HISS predicts that interstitial O near the interface of a-SiO2 on a-InGaZnO4 (interface model 2) (charge-dependent bonding (+1: 1 In + 1 O, -2: 3 In), 1.1 Å within a-SiO2 from interface 2) (remark: one site in one model; the defect moves or rebonds away from this site; its depth differs with its charge; the same calculation in HSE06 missed its lab check) has a defect level (+1/0) above EV of a-InGaZnO4 of 1.74 eV.